DFT results

DFT (LDA) predicts that HfO<sub>6</sub>TaZr in I4mm, No. 107 (remark: doubtful: it includes the strain energy of another functional's geometry) has a formation enthalpy of -3.46 eV/atom. rVV10 gives C<sub>28</sub>H<sub>26</sub>Sn<sub>2</sub> in P-1, No. 2 a formation enthalpy of 0.01 eV/atom. DFT-HSE06 predicts that AlCuSSe in C2/m, No. 12 has a formation enthalpy of -0.75 eV/atom. mBEEF predicts that Ge<sub>2</sub>HfSn in Pmc2<sub>1</sub>, No. 26 (remark: doubtful: it includes the strain energy of another functional's geometry) has a formation enthalpy of 0.08 eV/atom. RPA@PBEsol gives Ni<sub>3</sub>Si<sub>2</sub>V in P-6m2, No. 187 (remark: doubtful: it includes the strain energy of another functional's geometry) a formation enthalpy of -0.20 eV/atom. DFT-HSE06 gives Ag<sub>3</sub>SbSn<sub>2</sub> in P4/mmm, No. 123 (remark: doubtful: it includes the strain energy of another functional's geometry) a formation enthalpy of 0.12 eV/atom. DFT-r2SCAN predicts that As<sub>3</sub>In<sub>5</sub>P<sub>2</sub> in I-4m2, No. 119 has a formation enthalpy of -0.38 eV/atom. DFT (LDA) gives CdMg2ZnS4 in P3m1 (P3m1 order with 10% unlike pairs) (remark: doubtful: it includes the strain energy of another functional's geometry) a formation enthalpy of -1.12 eV/atom. DFT-PBEsol gives CsIr<sub>2</sub>Rb<sub>3</sub>Sb<sub>4</sub> in Amm2, No. 38 a formation enthalpy of -0.17 eV/atom. mBEEF gives PtSe<sub>6</sub>SnV in Cm, No. 8 (FM ordering) (remark: doubtful: it includes the strain energy of another functional's geometry) a formation enthalpy of -0.39 eV/atom. DFT (LDA) predicts that GaNSiSr<sub>2</sub> in P2<sub>1</sub>/m, No. 11 (remark: doubtful: it includes the strain energy of another functional's geometry) has a formation enthalpy of -0.88 eV/atom. MS-B86bl predicts that CuPt<sub>8</sub> in I4/mmm, No. 139 (remark: doubtful: it includes the strain energy of another functional's geometry) has a formation enthalpy of -0.05 eV/atom. MACE-MPA-0 (machine-learned potential) predicts that AgGaGeSe<sub>4</sub> in I-4, No. 82 has a formation enthalpy of -0.39 eV/atom. DFT (LDA) gives Ge<sub>6</sub>SiSn<sub>7</sub> in R3m, No. 160 (remark: doubtful: it includes the strain energy of another functional's geometry) a formation enthalpy of 0.06 eV/atom. RPA@r2SCAN gives CLaSi<sub>2</sub>Ta<sub>2</sub> in P4/mmm, No. 123 a formation enthalpy of -0.60 eV/atom. TM gives As<sub>2</sub>Be<sub>4</sub>NaP in C2/m, No. 12 a formation enthalpy of -0.22 eV/atom. DFT (LDA) gives CaO<sub>4</sub>W in I4<sub>1</sub>/a, No. 88 (remark: doubtful: it includes the strain energy of another functional's geometry) a formation enthalpy of -2.99 eV/atom. In experiments on it, the formation enthalpy is -1645.2 kJ/mol, or -2.8418 eV/atom (single crystal, 298 K). DFT-PBEsol gives CCo<sub>4</sub>N in Fdd2, No. 43 a formation enthalpy of -0.05 eV/atom. DFT-r2SCAN predicts that Cu<sub>2</sub>HgSeSiTe<sub>3</sub> in Cm, No. 8 has a formation enthalpy of -0.19 eV/atom. DFT-HSE06 predicts that NbS<sub>2</sub>Se<sub>6</sub>Sn<sub>3</sub> in P3m1, No. 156 (remark: doubtful: it includes the strain energy of another functional's geometry) has a formation enthalpy of -0.49 eV/atom. TM gives NiAg2CuSn2 in Immm a formation enthalpy of -0.02 eV/atom. DFT-r2SCAN gives Y2Ta2Rh3 in R-3m a formation enthalpy of -0.51 eV/atom. DFT-PBEsol gives Nb3SiC in Cmcm a formation enthalpy of -0.73 eV/atom. vdW-DF-cx gives BaHfN<sub>2</sub> in P4/nmm, No. 129 a formation enthalpy of -1.81 eV/atom.